Relaxed structures from a DFT study of Co on Ga's site in GaAlSb2 (P-4m2)

They can include metastable forms and reference structures, such as a clean host or a free molecule. Learned potentials proposed many of the starting structures, and made any amorphous part.

A periodic cell (Al24CoGa23Sb48, charge -1, atomic moments summing to 2.5 μB), relaxed in r2SCAN+rVV10:
96
Lattice="8.6766 0 -12.2576 4.3383 13.0149 -6.1288 8.6766 4.3383 12.2576" pbc="T T T"
Al 10.878 10.84 -15.342
Sb 10.844 8.679 -13.784
Sb 10.85 13.015 -13.797
Sb 15.184 13.014 -13.8
Co 8.677 0.002 -12.252
Ga 8.681 8.67 -12.253
Ga 13.015 8.673 -12.26
Ga 8.69 13.014 -12.263
Ga 13.019 13.014 -12.272
Ga 8.677 4.305 -12.229
Sb 8.675 2.094 -10.783
Sb 8.673 6.5 -10.733
Sb 13.015 6.503 -10.736
Sb 8.676 10.843 -10.738
Sb 13.014 10.847 -10.739
Sb 17.357 15.179 -10.736
Al 6.54 2.178 -9.212
Al 10.811 2.177 -9.213
Al 6.506 6.521 -9.187
Al 10.843 6.512 -9.193
Al 15.185 10.847 -9.198
Al 6.516 10.881 -9.174
Al 10.846 10.85 -9.196
Sb 6.509 4.342 -7.659
Sb 10.848 4.34 -7.657
Sb 10.842 8.681 -7.652
Sb 15.186 8.679 -7.652
Sb 10.842 13.017 -7.651
Sb 15.188 13.017 -7.656
Sb 6.495 8.692 -7.649
Sb 6.422 13.013 -7.601
Ga 8.638 13.013 -6.165
Ga 4.345 4.339 -6.128
Ga 8.679 4.34 -6.135
Ga 13.013 4.336 -6.127
Ga 4.334 8.71 -6.096
Ga 8.666 8.683 -6.13
Ga 13.013 8.674 -6.129
Ga 13.016 13.014 -6.135
Ga 17.361 13.021 -6.131
Sb 4.336 10.924 -4.657
Sb 4.334 2.169 -4.609
Sb 8.676 2.167 -4.612
Sb 4.335 6.51 -4.608
Sb 8.675 6.508 -4.609
Sb 13.017 6.507 -4.604
Sb 13.015 10.846 -4.606
Sb 17.351 10.848 -4.607
Sb 8.662 10.855 -4.61
Sb 13.013 15.183 -4.605
Sb 17.363 15.193 -4.609
Al 6.507 2.168 -3.07
Al 10.846 2.173 -3.07
Al 2.168 6.501 -3.059
Al 6.504 6.507 -3.066
Al 10.844 6.508 -3.067
Al 6.472 10.838 -3.086
Al 10.834 10.847 -3.073
Al 15.184 10.841 -3.058
Al 15.191 15.187 -3.069
Al 2.177 2.134 -3.044
Al 15.177 6.472 -3.043
Sb 2.16 4.327 -1.525
Sb 6.505 4.337 -1.525
Sb 10.851 4.34 -1.523
Sb 15.267 4.338 -1.471
Sb 6.508 8.678 -1.526
Sb 10.848 8.679 -1.526
Sb 15.193 8.667 -1.525
Sb 10.847 13.016 -1.527
Sb 15.184 13.018 -1.521
Ga 4.33 4.328 -0.003
Ga 8.68 4.336 -0.006
Ga 13.051 4.339 -0.032
Ga 8.677 8.673 -0.002
Ga 13.022 8.671 -0.002
Ga 8.669 13.015 -0.01
Ga 13.014 13.021 0.008
Sb 4.324 2.157 1.518
Sb 8.68 6.503 1.524
Sb 13.025 6.5 1.52
Sb 8.681 10.846 1.52
Sb 13.013 10.844 1.522
Sb 13.016 15.185 1.538
Al 6.495 2.171 3.057
Al 6.507 6.507 3.065
Al 10.856 6.507 3.062
Al 10.847 10.854 3.071
Al 10.84 15.22 3.083
Sb 6.51 4.338 4.607
Sb 10.847 4.339 4.609
Sb 10.846 8.677 4.607
Sb 10.854 13.028 4.605
Ga 8.678 4.337 6.14
Ga 8.678 8.667 6.138
Sb 8.676 6.504 7.67

A periodic cell (Al24CoGa23Sb48, charge -2, atomic moments summing to 1.8 μB), relaxed in r2SCAN+rVV10:
96
Lattice="8.6766 0 -12.2576 4.3383 13.0149 -6.1288 8.6766 4.3383 12.2576" pbc="T T T"
Al 10.893 10.83 -15.355
Sb 10.845 8.671 -13.792
Sb 10.842 13.012 -13.813
Sb 15.175 13.014 -13.812
Ga 8.692 8.667 -12.261
Ga 13.015 8.664 -12.266
Ga 8.698 13.016 -12.265
Ga 13.008 13.014 -12.285
Ga 8.66 4.268 -12.184
Sb 8.64 2.027 -10.802
Sb 8.684 10.836 -10.752
Sb 8.67 6.502 -10.741
Sb 13.008 6.499 -10.731
Sb 13.021 10.843 -10.746
Sb 17.36 15.176 -10.73
Al 6.545 2.187 -9.216
Al 10.767 2.177 -9.237
Al 6.514 6.528 -9.18
Al 10.832 6.511 -9.191
Al 15.186 10.845 -9.192
Al 6.534 10.869 -9.189
Al 10.85 10.851 -9.203
Sb 6.503 4.347 -7.66
Sb 10.851 4.331 -7.662
Sb 10.839 8.685 -7.651
Sb 6.513 13.01 -7.665
Sb 10.869 13.016 -7.65
Sb 6.48 8.695 -7.643
Sb 15.184 8.675 -7.642
Sb 15.209 13.018 -7.65
Ga 8.667 13.014 -6.17
Ga 8.678 4.347 -6.141
Ga 13.004 4.338 -6.118
Ga 4.351 4.357 -6.13
Ga 8.656 8.692 -6.133
Ga 13.006 8.671 -6.121
Ga 4.335 8.754 -6.051
Ga 13.036 13.015 -6.135
Ga 17.379 13.029 -6.118
Sb 4.311 11.005 -4.69
Sb 4.343 2.182 -4.625
Sb 8.68 2.169 -4.62
Sb 4.328 6.52 -4.606
Sb 8.667 6.514 -4.607
Sb 13.019 6.507 -4.591
Sb 13.014 10.847 -4.6
Sb 17.35 10.85 -4.594
Sb 8.654 10.86 -4.604
Sb 13.01 15.181 -4.596
Sb 17.357 15.202 -4.6
Al 2.194 2.139 -3.059
Al 6.509 2.163 -3.078
Al 10.844 2.176 -3.07
Al 6.494 6.505 -3.061
Al 10.835 6.502 -3.063
Al 6.428 10.84 -3.112
Al 10.828 10.845 -3.069
Al 15.191 15.181 -3.059
Al 15.166 6.439 -3.009
Al 2.172 6.486 -3.049
Al 15.18 10.832 -3.044
Sb 2.132 4.316 -1.514
Sb 6.485 4.329 -1.524
Sb 10.831 4.337 -1.514
Sb 6.509 8.687 -1.533
Sb 10.851 8.675 -1.518
Sb 15.193 8.658 -1.514
Sb 10.842 13.012 -1.515
Sb 15.179 13.012 -1.51
Sb 15.308 4.335 -1.414
Co 0.109 0.016 -0.084
Ga 13.058 4.335 -0.057
Ga 4.307 4.322 -0.004
Ga 8.656 4.33 -0.006
Ga 8.672 8.671 -0.001
Ga 13.025 8.663 0.013
Ga 8.649 13.015 -0.012
Ga 13.01 13.023 0.025
Sb 4.313 2.154 1.525
Sb 8.677 6.5 1.53
Sb 13.019 6.486 1.526
Sb 8.681 10.845 1.523
Sb 13.013 10.841 1.536
Sb 13.007 15.185 1.557
Al 6.487 2.167 3.063
Al 6.503 6.503 3.071
Al 10.856 6.507 3.068
Al 10.844 10.859 3.084
Al 10.829 15.248 3.115
Sb 6.508 4.335 4.618
Sb 10.845 4.337 4.617
Sb 10.84 8.677 4.615
Sb 10.868 13.032 4.614
Ga 8.679 4.335 6.155
Ga 8.676 8.665 6.156
Sb 8.666 6.5 7.687

A periodic cell (Al12CoGa11Sb24, charge +2), relaxed in HSE06:
48
Lattice="-4.3383 -8.6766 -6.1288 4.3383 -8.6766 6.1288 -8.6766 4.3383 6.1288" pbc="T T T"
Co -4.323 -8.68 -5.969
Al -6.519 -6.532 -3.098
Sb -2.218 -4.36 -1.562
Sb -2.189 -12.995 -1.528
Sb -6.492 -8.685 -1.54
Sb -2.191 -8.693 -1.527
Sb -6.552 -4.356 -1.542
Ga -4.35 -12.992 0.008
Ga -4.351 -8.684 0.015
Ga -8.741 -4.359 0.003
Ga -4.376 -4.351 -0.012
Sb -0.03 -15.204 1.391
Sb -0.011 -2.171 1.376
Sb -8.671 -6.527 1.523
Sb -4.33 -6.509 1.522
Sb -8.677 -2.171 1.513
Sb -4.336 -2.178 1.514
Sb -4.357 -10.855 1.568
Sb 0.022 -10.812 1.586
Sb 0.032 -6.538 1.57
Al -10.865 -6.487 3
Al -6.494 -6.498 3.047
Al -10.867 -2.216 2.998
Al -6.508 -2.19 3.038
Al -2.16 -2.15 3.016
Al -6.546 -10.853 3.09
Al -2.174 -10.849 3.075
Al -2.162 -6.503 3.058
Sb -6.472 -8.67 4.597
Sb -2.107 -8.67 4.602
Sb -6.497 -4.341 4.593
Sb -2.142 -4.322 4.568
Sb -6.504 -0.013 4.576
Sb -6.74 -13.01 4.751
Sb 2.404 -8.661 4.78
Ga -8.691 -0.093 6.039
Ga -4.293 -8.682 6.117
Ga -8.659 -8.588 6.061
Ga -8.669 -4.339 6.094
Ga -4.318 -4.32 6.095
Ga -4.336 0.003 6.101
Ga 0.056 -8.662 6.168
Sb -4.334 -6.49 7.629
Sb -4.328 -2.169 7.64
Sb -0.038 -6.469 7.686
Al -6.45 -6.488 9.22
Al -2.228 -6.493 9.218
Al -6.448 -2.168 9.218

A periodic cell (Al12CoGa11Sb24, charge +2, net moment 2 μB), relaxed in HSE06:
48
Lattice="-4.3383 -8.6766 -6.1288 4.3383 -8.6766 6.1288 -8.6766 4.3383 6.1288" pbc="T T T"
Al -6.503 -6.527 -3.106
Sb -2.178 -13.007 -1.513
Sb -6.509 -8.69 -1.534
Sb -2.171 -8.695 -1.534
Sb -6.477 -4.355 -1.539
Sb -2.16 -4.348 -1.55
Ga -0.005 -12.989 -0.009
Ga -4.339 -8.681 -0.025
Ga -8.649 -4.356 -0.042
Ga -4.314 -4.345 -0.033
Sb -0.001 -15.2 1.481
Sb -8.663 -6.519 1.526
Sb -4.331 -6.511 1.523
Sb 0.011 -6.518 1.542
Sb -8.67 -2.181 1.519
Sb -4.34 -2.174 1.515
Sb 0.005 -2.17 1.471
Sb -4.339 -10.84 1.552
Sb 0.002 -10.825 1.553
Al -10.863 -6.514 3.014
Al -6.495 -6.512 3.046
Al -2.165 -6.502 3.047
Al -10.857 -2.193 3.015
Al -6.503 -2.181 3.039
Al -2.153 -2.166 3.013
Al -6.503 -10.858 3.092
Al -2.168 -10.838 3.067
Al 2.163 -10.807 3.087
Al 2.167 -6.519 3.079
Sb -6.511 -8.669 4.623
Sb -2.201 -8.663 4.622
Sb -6.501 -4.345 4.601
Sb -2.164 -4.328 4.594
Sb -6.499 -0.016 4.599
Sb -6.523 -13.006 4.682
Sb 2.181 -8.657 4.689
Ga -4.355 -8.659 6.14
Ga -0.029 -8.669 6.104
Ga -8.674 -4.336 6.101
Ga -4.332 -4.326 6.109
Ga -0.009 -4.323 6.122
Ga -8.673 -0.024 6.097
Ga -4.337 -0.016 6.115
Sb -4.345 -6.478 7.691
Sb -0.025 -6.497 7.673
Sb -4.332 -2.184 7.69
Al -2.184 -6.483 9.223
Co -4.343 -4.342 12.244

A periodic cell (Al12CoGa11Sb24, charge +1, net moment 1 μB), relaxed in HSE06:
48
Lattice="-4.3383 -8.6766 -6.1288 4.3383 -8.6766 6.1288 -8.6766 4.3383 6.1288" pbc="T T T"
Co -4.34 -8.678 -6.119
Al -6.506 -6.521 -3.098
Sb -2.161 -4.334 -1.556
Sb -2.181 -13.014 -1.525
Sb -6.505 -8.686 -1.544
Sb -2.171 -8.683 -1.544
Sb -6.478 -4.344 -1.547
Ga -4.352 -12.993 0.002
Ga -0.01 -12.992 -0.013
Ga -8.67 -8.68 0.002
Ga -4.34 -8.671 -0.015
Ga -8.65 -4.349 -0.028
Ga -4.318 -4.344 -0.021
Sb 0.004 -15.192 1.488
Sb -4.35 -10.835 1.54
Sb 0.001 -10.827 1.545
Sb -8.663 -6.51 1.525
Sb -4.334 -6.508 1.517
Sb 0.009 -6.51 1.53
Sb -8.659 -2.175 1.521
Sb -4.334 -2.166 1.5
Sb 0.011 -2.165 1.478
Al -10.857 -6.508 3.031
Al -10.847 -2.181 3.026
Al -6.491 -2.175 3.049
Al -2.156 -2.165 3.023
Al -6.509 -10.849 3.101
Al -2.177 -10.836 3.064
Al 2.165 -10.806 3.085
Al -6.497 -6.5 3.059
Al -2.169 -6.496 3.052
Al 2.166 -6.517 3.077
Sb -6.507 -8.663 4.616
Sb -2.201 -8.663 4.604
Sb -6.5 -4.335 4.599
Sb -2.169 -4.328 4.59
Sb -6.491 -0.005 4.592
Sb -6.526 -13.005 4.679
Sb 2.194 -8.655 4.68
Ga -0.027 -8.669 6.101
Ga -8.677 -4.332 6.106
Ga -4.333 -4.322 6.131
Ga -8.67 -0.011 6.094
Ga -4.35 -8.664 6.15
Sb -4.341 -6.485 7.679
Sb -0.019 -6.495 7.658
Sb -4.33 -2.172 7.679
Al -2.181 -6.483 9.221

A periodic cell (Al12CoGa11Sb24, charge -1, net moment 3 μB), relaxed in HSE06:
48
Lattice="-4.3383 -8.6766 -6.1288 4.3383 -8.6766 6.1288 -8.6766 4.3383 6.1288" pbc="T T T"
Co -4.337 -8.675 -6.119
Al -2.198 -10.867 -3.079
Al -6.48 -6.49 -3.081
Al -2.196 -6.485 -3.072
Sb -2.171 -8.679 -1.555
Sb -2.158 -13.025 -1.534
Sb -6.509 -8.672 -1.548
Sb -6.513 -4.334 -1.531
Sb -2.155 -4.325 -1.531
Ga -0.002 -13.042 0.023
Ga -4.338 -8.678 -0.016
Ga -0.011 -8.676 -0.01
Ga -8.701 -4.337 -0.026
Ga -4.334 -4.326 -0.009
Ga 0.002 -4.317 0.024
Sb 0.005 -15.228 1.504
Sb -4.335 -10.847 1.516
Sb 0.005 -10.846 1.513
Sb -8.681 -6.505 1.523
Sb -4.338 -6.505 1.513
Sb 0.005 -6.511 1.52
Sb -8.686 -2.172 1.525
Sb -4.329 -2.163 1.525
Sb 0 -2.13 1.498
Al -6.496 -10.873 3.072
Al -2.163 -10.846 3.057
Al 2.16 -10.818 3.076
Al -6.508 -6.511 3.06
Al -2.168 -6.512 3.059
Al 2.163 -6.537 3.079
Al -6.507 -2.165 3.056
Al -2.14 -2.182 3.055
Sb -6.555 -13.014 4.625
Sb -6.517 -8.684 4.591
Sb -2.173 -8.679 4.597
Sb 2.22 -8.68 4.629
Sb -6.505 -4.337 4.594
Sb -2.176 -4.346 4.599
Sb -6.515 0.004 4.59
Ga -4.346 -8.677 6.13
Ga 0.023 -8.677 6.098
Ga -4.34 -4.343 6.142
Ga 0.007 -4.347 6.124
Ga -4.339 0.001 6.123
Sb -4.337 -6.515 7.666
Sb 0.005 -6.515 7.651
Sb -4.339 -2.165 7.658
Al -2.154 -6.48 9.204

A periodic cell (Al12CoGa11Sb24, charge -2, net moment 2 μB), relaxed in HSE06 with forces of up to 0.10 eV/Å left:
48
Lattice="-4.3383 -8.6766 -6.1288 4.3383 -8.6766 6.1288 -8.6766 4.3383 6.1288" pbc="T T T"
Al -2.243 -10.872 -3.1
Al -6.456 -6.485 -3.097
Al -2.242 -6.476 -3.091
Sb -6.516 -8.67 -1.553
Sb -2.167 -8.675 -1.574
Sb -2.161 -13.029 -1.544
Sb -6.484 -4.332 -1.532
Sb -2.13 -4.322 -1.536
Ga -8.672 -8.679 0.009
Ga -4.332 -8.673 -0.033
Ga -0.023 -8.677 -0.005
Ga -8.663 -4.33 -0.027
Ga -4.307 -4.315 -0.013
Ga -0.034 -13.085 0.072
Ga 0.002 -4.278 0.07
Sb -0.015 -2.039 1.449
Sb -0.012 -15.321 1.458
Sb -4.333 -10.84 1.499
Sb 0 -10.85 1.512
Sb -8.689 -6.499 1.534
Sb -4.347 -6.503 1.511
Sb -0.001 -6.508 1.521
Sb -8.695 -2.173 1.541
Sb -4.33 -2.159 1.533
Al -2.114 -2.182 3.039
Al -6.477 -10.874 3.075
Al -2.168 -10.84 3.057
Al 2.139 -10.789 3.102
Al 2.14 -6.574 3.107
Al -6.516 -6.519 3.073
Al -2.176 -6.514 3.062
Al -6.509 -2.156 3.067
Sb -6.483 -13.013 4.604
Sb -6.548 -8.689 4.612
Sb -2.203 -8.678 4.604
Sb -6.507 -4.336 4.603
Sb -2.187 -4.343 4.601
Sb -6.516 0.009 4.61
Sb 2.239 -8.687 4.679
Co -8.601 -13.013 6.022
Ga -4.373 -8.675 6.144
Ga 0.016 -8.687 6.072
Ga 0.006 -4.358 6.118
Ga -4.341 -4.347 6.161
Sb 0.014 -6.532 7.639
Sb -4.344 -6.517 7.694
Sb -4.346 -2.168 7.684
Al -2.13 -6.477 9.205

A periodic cell (Al12CoGa11Sb24, charge -4), relaxed in HSE06:
48
Lattice="-4.3383 -8.6766 -6.1288 4.3383 -8.6766 6.1288 -8.6766 4.3383 6.1288" pbc="T T T"
Al -2.245 -10.89 -3.091
Al -6.388 -6.47 -3.133
Al -2.255 -6.444 -3.075
Sb -6.489 -8.658 -1.577
Sb -2.151 -8.67 -1.587
Sb -2.132 -13.049 -1.526
Sb -6.476 -4.319 -1.535
Sb -2.096 -4.299 -1.507
Ga -8.73 -4.315 -0.083
Ga -8.651 -8.673 0
Ga -4.314 -8.683 -0.027
Ga -0.018 -8.673 -0.004
Co -12.975 -4.345 0.008
Ga -4.293 -4.293 -0.011
Ga -0.032 -13.108 0.149
Ga 0.017 -4.255 0.152
Sb 0.042 -15.422 1.402
Sb 0.042 -1.944 1.401
Sb -4.341 -10.856 1.518
Sb 0.019 -10.83 1.526
Sb -8.688 -6.484 1.53
Sb -4.34 -6.497 1.511
Sb 0.017 -6.528 1.544
Sb -4.294 -2.136 1.534
Sb -8.697 -2.18 1.557
Al -2.047 -2.179 3.014
Al -6.485 -10.929 3.135
Al -2.156 -10.825 3.06
Al 2.154 -10.752 3.142
Al 2.161 -6.615 3.141
Al -6.516 -6.531 3.075
Al -2.169 -6.534 3.074
Al -6.486 -2.132 3.061
Sb -6.567 -8.696 4.624
Sb -2.188 -8.682 4.63
Sb -6.493 -4.328 4.598
Sb -2.172 -4.347 4.597
Sb -6.52 0.02 4.625
Sb -6.695 -13.018 4.749
Sb 2.45 -8.687 4.741
Ga 0.129 -8.677 6.02
Ga 0.027 -4.382 6.127
Ga -4.378 -8.68 6.151
Ga -4.326 -4.358 6.175
Sb -4.332 -6.527 7.719
Sb 0.032 -6.544 7.661
Sb -4.334 -2.163 7.692
Al -2.117 -6.423 9.256

A periodic cell (Al12CoGa11Sb24, charge -4), relaxed in HSE06:
48
Lattice="-4.3383 -8.6766 -6.1288 4.3383 -8.6766 6.1288 -8.6766 4.3383 6.1288" pbc="T T T"
Co -4.302 -8.706 -6.02
Al -2.205 -10.882 -3.064
Al -6.445 -6.473 -3.09
Al -2.219 -6.463 -3.07
Sb -6.485 -8.669 -1.571
Sb -2.153 -8.67 -1.573
Sb -2.125 -13.044 -1.535
Sb -6.486 -4.316 -1.528
Sb -2.117 -4.306 -1.535
Ga -4.29 -13.044 0.02
Ga -8.643 -8.675 0.018
Ga -4.312 -8.666 0.002
Ga -8.693 -4.331 -0.033
Ga -4.29 -4.305 0.015
Ga 0.025 -13.026 0.068
Ga 0.034 -4.337 0.066
Sb 0.013 -15.224 1.479
Sb -4.344 -10.844 1.496
Sb -0.004 -10.827 1.537
Sb -8.696 -6.492 1.533
Sb -4.343 -6.492 1.517
Sb -0.014 -6.533 1.54
Sb 0.011 -2.161 1.512
Sb -4.319 -2.142 1.531
Sb -8.694 -2.196 1.553
Al -6.475 -10.897 3.093
Al -2.179 -10.835 3.06
Al 2.154 -10.77 3.108
Al 2.151 -6.575 3.099
Al -6.507 -6.513 3.059
Al -2.179 -6.52 3.076
Al -6.49 -2.153 3.057
Al -2.114 -2.193 3.058
Sb -6.502 -8.682 4.589
Sb -2.173 -8.681 4.609
Sb -2.156 -4.354 4.606
Sb -6.479 -4.332 4.582
Sb -6.494 0.015 4.592
Sb -6.59 -13.006 4.669
Sb 2.32 -8.669 4.671
Ga 0.084 -8.677 6.077
Ga -8.663 -4.34 6.13
Ga -4.336 -8.683 6.178
Ga -4.311 -4.346 6.174
Sb -4.343 -6.505 7.698
Sb 0.014 -6.538 7.652
Sb -4.341 -2.168 7.682
Al -2.131 -6.444 9.227

A periodic cell (Al12CoGa11Sb24, charge -3, net moment 1 μB), relaxed in HSE06:
48
Lattice="-4.3383 -8.6766 -6.1288 4.3383 -8.6766 6.1288 -8.6766 4.3383 6.1288" pbc="T T T"
Al -2.208 -10.89 -3.066
Al -6.433 -6.495 -3.104
Al -2.211 -6.467 -3.068
Sb -6.509 -8.674 -1.556
Sb -2.177 -8.677 -1.568
Sb -2.126 -13.054 -1.544
Sb -6.48 -4.335 -1.54
Sb -2.107 -4.312 -1.538
Ga -8.697 -4.336 -0.057
Ga -4.299 -13.044 0.004
Ga -8.654 -8.678 0.026
Ga -4.341 -8.681 -0.013
Ga -0.029 -8.686 -0.013
Ga -4.285 -4.319 0.004
Ga 0.009 -13.103 0.082
Ga 0.032 -4.272 0.083
Sb 0.035 -15.329 1.479
Sb -0.012 -10.859 1.495
Sb -4.354 -10.837 1.507
Sb -8.689 -6.491 1.531
Sb -4.345 -6.529 1.514
Sb -0.02 -6.517 1.499
Sb -8.683 -2.198 1.547
Sb -4.32 -2.133 1.524
Sb 0.036 -2.049 1.485
Al -2.171 -10.844 3.048
Al -2.097 -2.175 3.032
Al -6.487 -10.9 3.101
Al 2.132 -10.821 3.063
Al -6.512 -6.543 3.063
Al -2.175 -6.532 3.063
Al 2.129 -6.549 3.061
Al -6.492 -2.14 3.063
Sb -6.519 -8.697 4.607
Sb -2.213 -8.693 4.602
Sb 2.146 -8.686 4.58
Sb -6.519 -4.342 4.576
Sb -2.163 -4.347 4.582
Sb -6.495 0.012 4.609
Sb -6.6 -13.022 4.671
Co 4.235 -8.692 6.04
Ga -0.006 -8.68 6.087
Ga -4.339 -4.348 6.138
Ga -4.357 -8.689 6.171
Sb 0.012 -6.551 7.655
Sb -4.34 -6.51 7.685
Sb -4.342 -2.178 7.677
Al -2.136 -6.463 9.228

A periodic cell (Al12CoGa11Sb24), relaxed in HSE06:
48
Lattice="-4.3383 -8.6766 -6.1288 4.3383 -8.6766 6.1288 -8.6766 4.3383 6.1288" pbc="T T T"
Al -6.48 -6.557 -3.148
Sb -2.203 -12.988 -1.564
Sb -6.421 -4.371 -1.605
Sb -2.151 -4.361 -1.591
Sb -6.516 -8.68 -1.539
Sb -2.184 -8.691 -1.537
Ga -0.032 -13.064 -0.021
Ga -8.661 -8.694 0.036
Ga -4.353 -8.688 0
Ga -0.007 -8.676 -0.01
Ga -8.518 -4.364 -0.008
Ga -4.298 -4.343 -0.03
Sb -0.016 -15.418 1.349
Sb 0.001 -1.952 1.341
Sb -4.365 -10.857 1.548
Sb 0.009 -10.859 1.543
Sb -8.641 -6.516 1.544
Sb -4.337 -6.507 1.508
Sb 0.021 -6.491 1.543
Sb -8.65 -2.187 1.528
Sb -4.349 -2.179 1.513
Al -10.886 -6.472 2.978
Al -10.887 -2.226 2.977
Al -2.129 -2.124 2.984
Al -2.177 -10.839 3.057
Al 2.17 -10.788 3.124
Al -6.484 -6.511 3.084
Al -2.174 -6.493 3.052
Al 2.174 -6.546 3.13
Al -6.496 -2.181 3.08
Al -6.507 -10.896 3.152
Sb -6.516 -8.682 4.623
Sb -2.247 -8.662 4.588
Sb -6.494 -4.343 4.62
Sb -2.165 -4.301 4.55
Sb -6.479 -0.005 4.609
Sb -6.458 -13.013 4.828
Sb 2.116 -8.667 4.821
Ga -4.312 -4.325 6.138
Ga -0.022 -4.325 6.119
Ga -8.666 0.046 6.098
Ga -4.369 -8.663 6.178
Ga -0.142 -8.663 6.16
Sb -4.33 -6.479 7.704
Sb -0.048 -6.475 7.676
Sb -4.329 -2.188 7.71
Al -2.178 -6.453 9.284
Co -4.338 -4.339 12.029

A periodic cell (Al12CoGa11Sb24, net moment 2 μB), relaxed in HSE06:
48
Lattice="-4.3383 -8.6766 -6.1288 4.3383 -8.6766 6.1288 -8.6766 4.3383 6.1288" pbc="T T T"
Co -4.341 -8.676 -6.119
Al -2.192 -10.863 -3.085
Al -6.494 -6.5 -3.083
Al -2.19 -6.491 -3.089
Sb -2.172 -8.675 -1.559
Sb -2.175 -13.039 -1.543
Sb -6.511 -8.677 -1.54
Sb -6.503 -4.332 -1.533
Sb -2.157 -4.314 -1.541
Ga -0.016 -13.047 -0.016
Ga -8.667 -8.676 0.014
Ga -4.335 -8.674 -0.023
Ga -8.677 -4.34 -0.03
Ga -4.325 -4.336 -0.019
Sb -0.005 -15.224 1.524
Sb -0.004 -10.858 1.513
Sb -4.35 -10.839 1.516
Sb -8.673 -6.498 1.538
Sb -4.341 -6.508 1.518
Sb -0.002 -6.501 1.512
Sb -8.674 -2.178 1.541
Sb -4.32 -2.163 1.516
Sb -0.003 -2.132 1.519
Al -2.177 -10.844 3.046
Al -6.492 -10.878 3.082
Al 2.157 -10.809 3.052
Al -6.501 -6.504 3.071
Al -2.173 -6.506 3.054
Al 2.153 -6.548 3.06
Al -6.489 -2.169 3.056
Al -2.145 -2.182 3.053
Sb -6.545 -13.016 4.642
Sb -6.51 -8.685 4.606
Sb -2.186 -8.677 4.596
Sb 2.206 -8.682 4.628
Sb -6.497 -4.331 4.614
Sb -2.185 -4.346 4.609
Sb -6.496 0.006 4.602
Ga -4.345 -8.681 6.143
Ga 0.007 -8.678 6.085
Ga -8.689 -4.339 6.108
Ga -0.001 -4.338 6.12
Ga -8.673 0.028 6.112
Ga -4.333 -4.34 6.159
Sb 0.001 -6.516 7.646
Sb -4.329 -6.52 7.682
Sb -4.333 -2.164 7.679
Al -2.145 -6.476 9.204

A periodic cell (Al12CoGa11Sb24, charge +1, net moment 5 μB), relaxed in HSE06:
48
Lattice="-4.3383 -8.6766 -6.1288 4.3383 -8.6766 6.1288 -8.6766 4.3383 6.1288" pbc="T T T"
Al -2.193 -10.857 -3.09
Al -6.498 -6.512 -3.084
Sb -2.162 -13.016 -1.518
Sb -6.506 -8.684 -1.537
Sb -2.17 -8.684 -1.54
Sb -6.496 -4.346 -1.529
Sb -2.155 -4.34 -1.529
Ga -0.003 -13.005 0.017
Ga -4.333 -8.682 -0.019
Ga -8.683 -4.347 -0.038
Ga -4.325 -4.341 -0.017
Ga 0.003 -4.337 0.014
Sb -0.001 -15.194 1.504
Sb -4.331 -10.845 1.538
Sb 0.007 -10.832 1.54
Sb -8.685 -6.51 1.524
Sb -4.334 -6.512 1.527
Sb 0.008 -6.516 1.533
Sb -8.682 -2.178 1.517
Sb -4.335 -2.169 1.523
Sb -0.005 -2.146 1.491
Al -6.51 -6.505 3.049
Al -10.854 -2.169 3.043
Al -6.51 -2.171 3.044
Al -2.159 -2.178 3.043
Al -6.503 -10.848 3.07
Al -2.16 -10.846 3.065
Al 2.171 -10.832 3.075
Al -2.163 -6.511 3.056
Al 2.169 -6.517 3.072
Sb -6.53 -13.014 4.616
Sb -6.519 -8.669 4.605
Sb -2.178 -8.676 4.611
Sb 2.204 -8.673 4.638
Sb -6.512 -4.335 4.599
Sb -2.174 -4.339 4.605
Sb -6.515 -0.007 4.597
Co -8.668 -13.005 6.132
Ga -4.349 -8.672 6.121
Ga 0.006 -8.677 6.103
Ga -8.681 -4.338 6.12
Ga -4.345 -4.338 6.122
Ga -0.001 -4.334 6.116
Ga -4.344 -0.005 6.109
Sb -4.339 -6.506 7.668
Sb 0.001 -6.507 7.657
Sb -4.337 -2.167 7.666
Al -2.168 -6.502 9.196

A periodic cell (Al12CoGa11Sb24, charge +2), relaxed in DD-RSH-CAM with forces of up to 0.15 eV/Å left:
48
Lattice="-4.3383 -8.6766 -6.1288 4.3383 -8.6766 6.1288 -8.6766 4.3383 6.1288" pbc="T T T"
Co -4.336 -8.713 -5.919
Al -6.508 -6.529 -3.137
Sb -6.492 -8.69 -1.566
Sb -2.196 -8.688 -1.567
Sb -6.487 -4.359 -1.57
Sb -2.182 -4.366 -1.583
Sb -2.185 -12.992 -1.516
Ga -8.664 -4.359 -0.051
Ga -4.354 -12.999 0.009
Ga -4.345 -8.69 -0.014
Ga -4.333 -4.349 -0.041
Sb -0.024 -15.098 1.414
Sb -0.008 -2.312 1.431
Sb -8.664 -6.522 1.522
Sb -4.331 -6.51 1.511
Sb -8.663 -2.188 1.521
Sb -4.334 -2.175 1.494
Sb -4.36 -10.845 1.578
Sb 0.023 -10.777 1.59
Sb 0.026 -6.553 1.574
Al -10.869 -6.509 2.987
Al -6.492 -6.496 3.031
Al -2.175 -6.497 3.04
Al -10.879 -2.197 2.967
Al -6.487 -2.183 3.017
Al -2.156 -2.166 2.994
Al -6.526 -10.877 3.126
Al -2.172 -10.842 3.06
Al 2.203 -10.791 3.12
Sb -2.188 -8.659 4.601
Sb -6.484 -8.65 4.599
Sb -6.494 -4.337 4.582
Sb -2.16 -4.329 4.582
Sb -6.482 -0.03 4.571
Sb -6.6 -13.002 4.776
Sb 2.254 -8.648 4.789
Ga -8.674 -0.126 6.03
Ga -4.333 -8.668 6.143
Ga -0.019 -8.655 6.104
Ga -8.663 -8.555 6.076
Ga -8.677 -4.334 6.07
Ga -4.328 -4.32 6.114
Ga -4.322 -0.009 6.105
Sb -4.339 -6.478 7.69
Sb -0.061 -6.483 7.706
Sb -4.324 -2.173 7.691
Al -6.474 -2.191 9.238
Al -2.216 -6.461 9.264
